First-principles data

Crystal & Symmetry & Theory & Result \\
\hline
Ge4S5Se3 & Cm & DFT-PBEsol & average distance between Ge and its 6 nearest neighbours 2.471 angstrom \\
ordered Si$_{0.75}$Ge$_{0.25}$O$_{2}$ & P2, #3 & DFT (r2SCAN) & average distance between Ge and its 6 nearest neighbours 1.876 angstrom; average distance between Si and its 6 nearest neighbours 1.791 angstrom \\
ordered Sn$_{0.25}$Ge$_{0.75}$O$_{2}$ & Immm, #71 & DFT-PBEsol & average distance between Ge and its 6 nearest neighbours 1.918 angstrom \\
Ti$_{3}$GeO$_{8}$ & P2, #3 & DFT-PBEsol & average distance between Ge and its 6 nearest neighbours 1.910 angstrom; average distance between Ti and its 6 nearest neighbours 1.966 angstrom \\